Calculated properties

| compound | space group | case | functional | remark | result |
|---|---|---|---|---|---|
| Ca2Rh4ZnGa3 | P-4m2, #115 | (100)-oriented surface, top layer CaRh2ZnGa, then CaRh2Ga2 | r²SCAN | - | work function 3.99 eV |
| Ti5GaSb2 | I4/mcm | (110) surface, ending in Ti2Sb2 over 2 Ti and, on the other side, ending in 2 Ti over Sb | r²SCAN | - | mean surface energy 1.71 J/m²; mean tensile surface stress averaged over directions 2.1 N/m |
| ordered Hg0.25Cd0.75Te | P-4m2, #115 | H in an interstitial position | DD-RSH-CAM | further charges may be stable | transition level above valence band (+1/-1) 1.35 eV; transition level below conduction band (+1/-1) 0.09 eV |
| ordered Mg0.75Zn0.25O | Pmmm, #47 | Cl replacing O, crystallographic site 2s, (x, y, z) = (0.5, 0, 0.24) | r²SCAN with HSE06 band edges | - | transition level above valence band (+1/0) 4.85 eV; transition level below conduction band (+1/0) 0.03 eV |